Calculated properties

amorphous SiO2 with 4.1 OH per nm², reaction [C2F3O2]* + Hf(NMe2)4 → NMe2* + [C2F3O2]Hf(NMe2)3 (Hf(NMe2)4 = tetrakis(dimethylamido)hafnium) at a full inhibitor layer of CF3COOH (bound by CF3COOH + OH* → C2O2F3* + H2O; 3.4 per nm²), less one molecule per cell,, 1.45 nm² cell, gas at 10 Pa | transition-state theory on HSE06-D3(BJ)//r2SCAN+rVV10 (remark: not checked against measurements; a higher saddle may lie on the way; an unconfirmed saddle; one patch of a glass that a learned potential made; the slab has a lower form; with estimated vibrations) | Arrhenius activation energy referenced to the adsorbed state at 250 °C 0.43 eV | log10 of the first-order rate constant for reaction of the adsorbed species, in s⁻¹, at 250 °C 5.8 | log10(k_−1/s⁻¹) for the reverse step at 250 °C 5.6 | log10 of the reactive uptake coefficient at 250 °C -7.9
OH-terminated amorphous HfO₂ (6.7 OH nm⁻²), reaction C4H12NOSi* + H2O → C4H13NOSi + OH* at a full inhibitor layer of bis(dimethylamino)dimethylsilane (bound by SiMe2(NMe2)2 + H* → SiC4H12N* + C2H7N; 1.7 per nm²), at a gas pressure of 10 Pa, in a 1.19 nm² simulation cell | transition-state theory on HSE06-D3(BJ)//r2SCAN+rVV10 (remark: r2SCAN+rVV10 missed its lab check on layers' densities and losses; one patch of a glass that a learned potential made) | Arrhenius activation energy referenced to the adsorbed state at 250 °C 0.55 eV | log10 of the first-order rate constant for reaction of the adsorbed species, in s⁻¹, at 250 °C 6.5 | log10(k_−1/s⁻¹) for the reverse step at 250 °C 12.9 | −kB d ln k_des/d(1/T) of the gaseous product at 250 °C 1.05 eV | log10[k_des(product) (s⁻¹)] at 250 °C 9.1 | log10 of the reactive uptake coefficient at 250 °C -8.1
amorphous Si3N4 with 4.3 NH2 and 4.3 NH per nm², reaction N-H* + RuCp2 → N-Ru(C5H5)* + CpH (RuCp2 = bis(cyclopentadienyl)ruthenium) at a full inhibitor layer of acetylacetone (enol) (bound by Hacac + NH2* → C5H7O2* + NH3; 3.4 per nm²), less one molecule per cell,, 1.16 nm² cell, gas at 10 Pa | transition-state theory on r2SCAN+rVV10 (remark: not checked against measurements; its edge-sharing tetrahedra may be unusually reactive; one patch of a glass that a learned potential made; the slab has a lower form; with estimated vibrations) | Arrhenius activation energy referenced to the adsorbed state at 250 °C 3.56 eV | lg(A/s⁻¹) for the forward reaction of the adsorbed reactant, T = 250 °C 11.8 | log10 of the first-order rate constant for reaction of the adsorbed species, in s⁻¹, at 250 °C -22.5 | log10(k_−1/s⁻¹) for the reverse step at 250 °C 8.8 | log10 of the reactive uptake coefficient at 250 °C -32.8
OH-terminated amorphous Al₂O₃ (7.2 OH nm⁻²), reaction O-H* + AlMe2(OiPr) → O-AlMe(OiPr)* + CH4 (AlMe2(OiPr) = isopropoxodimethylaluminium) at a full inhibitor layer of aniline (bound by aniline + OH* → C6H6N* + H2O; 4.5 per nm²), less one molecule per cell,, at a gas pressure of 10 Pa, in a 1.11 nm² simulation cell | transition-state theory on optB88-vdW//r2SCAN+rVV10 (remark: not checked against measurements; an unconfirmed saddle; one patch of a glass that a learned potential made; other bonds change too; the slab has a lower form; with estimated vibrations) | Arrhenius activation energy referenced to the adsorbed state at 250 °C 0.65 eV | log10 of the first-order rate constant for reaction of the adsorbed species, in s⁻¹, at 250 °C 6.2 | log10(k_−1/s⁻¹) for the reverse step at 250 °C 2.3 | log10 of the reactive uptake coefficient at 250 °C -6.7
bare W(110), reaction Hf(NMe2)4 → C8H23HfN4* + H* (by C-H scission; Hf(NMe2)4 = tetrakis(dimethylamido)hafnium) at a full inhibitor layer of 3-hexyne (bound by hexyne → C6H9* + ½ H2; 3.4 per nm²), less one molecule per cell,, 1.48 nm² cell, gas at 10 Pa | transition-state theory on optB88-vdW//r2SCAN+rVV10 (remark: not checked against measurements; with estimated vibrations) | Arrhenius activation energy referenced to the adsorbed state at 250 °C 0.72 eV | log10 of the first-order rate constant for reaction of the adsorbed species, in s⁻¹, at 250 °C 1.6 | log10(k_−1/s⁻¹) for the reverse step at 250 °C 7.8 | log10 of the reactive uptake coefficient at 250 °C -8.4
clean (0001) facet of Ru, reaction MoO2Cl2 → MoO2Cl2* (between the inhibitors) at a full inhibitor layer of butanethiol (bound by BuSH → C4H9S* + ½ H2; 5.7 per nm²), less one molecule per cell,, at a gas pressure of 10 Pa, in a 1.57 nm² simulation cell | transition-state theory on r2SCAN+rVV10 (remark: not checked against measurements; from a constrained structure, not a true saddle; the adsorbed precursor is ionized, so this holds only at about one per cell; the top may be a constrained point on the way into the layer; with estimated vibrations) | Arrhenius activation energy referenced to the adsorbed state at 400 °C 0.52 eV | lg(A/s⁻¹) for the forward reaction of the adsorbed reactant, T = 400 °C 12.2 | log10 of the first-order rate constant for reaction of the adsorbed species, in s⁻¹, at 400 °C 8.3